Task: estimate the optB86b-vdW result for VFeInBr6 (space group P312) (remark: not the ground state).
Answer: density of states within about 0.2 eV of the Fermi level 1.437 states/eV per atom, spin polarisation near the Fermi level -14.64 % and largest spin moment on one atom 3.503 μB

Q: What does r²SCAN+rVV10+SOC give for Nb3Se2Te4 (space group P3m1) (at 4 GPa)?
A: The density of states within about 0.2 eV of the Fermi level is 0.932 states/eV per atom.

Q: What does WC give for Sn5Ag (space group Cmmm)?
A: The density of states within about 0.2 eV of the Fermi level is 0.503 states/eV per atom.

Task: estimate the DFT (r2SCAN) result for Cu2AuIr (space group R3m).
Answer: density of states within about 0.2 eV of the Fermi level 0.614 states/eV per atom and mean Fermi velocity 4.523 10⁵ m/s

Task: estimate the hybrid DFT (HSE06) result for rock-salt NbC (space group Fm-3m).
Answer: density of states within about 0.2 eV of the Fermi level 0.293 states/eV per atom and mean Fermi velocity 10.07 10⁵ m/s

Q: What does hybrid DFT (HSE06) give for Zn2TaTi3 (space group P-3m1)?
A: The density of states within about 0.2 eV of the Fermi level is 0.890 states/eV per atom, the shear modulus (Hill average) is 63.37 GPa, the Young's modulus (Hill average) is 164.3 GPa, the elastic constant C11 is 221.6 GPa, the elastic constant C12 is 115.5 GPa and the elastic constant C13 is 75.58 GPa.

Q: What does DFT (PBEsol) give for Ni4CaSiP2 (space group P4/mmm)?
A: The density of states within about 0.2 eV of the Fermi level is 0.587 states/eV per atom, the shear modulus (Hill average) is 65.22 GPa, the Young's modulus (Hill average) is 170.9 GPa, the elastic constant C11 is 260.6 GPa, the elastic constant C12 is 79.87 GPa and the elastic constant C13 is 105.0 GPa.

Task: estimate the DFT (PBEsol) result for Al3Ga2AgMg3 (space group P-62m).
Answer: density of states within about 0.2 eV of the Fermi level 0.339 states/eV per atom

Task: estimate the DFT (r2SCAN) result for In4NAs3 (space group Amm2).
Answer: density of states within about 0.2 eV of the Fermi level 0.130 states/eV per atom

Q: What does DFT (r2SCAN) give for AlYScMg (space group F-43m)?
A: The density of states within about 0.2 eV of the Fermi level is 0.573 states/eV per atom, the mean Fermi velocity is 3.750 10⁵ m/s, the shear modulus (Hill average) is 41.63 GPa, the Young's modulus (Hill average) is 102.0 GPa, the elastic constant C11 is 87.07 GPa and the elastic constant C12 is 49.14 GPa.

Q: What does DFT (PBEsol) give for AlFe2Zr2 (space group Immm)?
A: The density of states within about 0.2 eV of the Fermi level is 0.753 states/eV per atom, the shear modulus (Hill average) is 50.16 GPa, the Young's modulus (Hill average) is 135.9 GPa, the Poisson's ratio (Hill average) is 0.354, the longitudinal speed of sound in a polycrystal is 5.727 km/s and the transverse speed of sound in a polycrystal is 2.720 km/s.

Task: estimate the DFT (PBEsol) result for CuPt2Ta (space group Pmmm).
Answer: density of states within about 0.2 eV of the Fermi level 0.459 states/eV per atom, mean Fermi velocity 6.028 10⁵ m/s, shear modulus (Hill average) 103.1 GPa, Young's modulus (Hill average) 272.5 GPa, Poisson's ratio (Hill average) 0.322 and longitudinal speed of sound in a polycrystal 4.671 km/s

Q: What does hybrid DFT (HSE06) give for AgAs3O6 (space group P2/m)?
A: The density of states within about 0.2 eV of the Fermi level is 0.054 states/eV per atom.

Task: estimate the hybrid DFT (HSE06) result for Au2CrO2 (space group P-3m1) (on the lattice of Ag2CrO2) (remark: doubtful).
Answer: density of states within about 0.2 eV of the Fermi level 0.237 states/eV per atom

Q: What does r²SCAN-L give for Sn2SSeTe2 (space group P3m1)?
A: The density of states within about 0.2 eV of the Fermi level is 0.190 states/eV per atom.

Q: What does DFT (PBEsol) give for Pt2Cu3 (space group C2/m)?
A: The density of states within about 0.2 eV of the Fermi level is 0.566 states/eV per atom, the shear modulus (Hill average) is 57.17 GPa, the Young's modulus (Hill average) is 157.4 GPa, the Drude plasma energy (mean over directions) is 4.986 eV, the resistivity times mean free path, ρλ (mean over directions) is 11.06 10⁻¹⁶ Ω m² and the Poisson's ratio (Hill average) is 0.377.